DFT results

Q: What does DFT (r2SCAN) give for trigonal V3Ga2S6 (P-3m1, #164)?
A: The formation energy is -1.06 eV per atom.

Q: What does r²SCAN+rVV10 give for FeTe4 (P21/c)?
A: The formation energy is 0.02 eV per atom.

Task: estimate the DFT (PBEsol) result for Cr3MnAl2 (P4mm).
Answer: formation energy -0.16 eV per atom

Q: What does DFT (PBEsol) give for orthorhombic Ti5NiP2S4 (Pmma, #51)?
A: The formation energy is -1.34 eV per atom.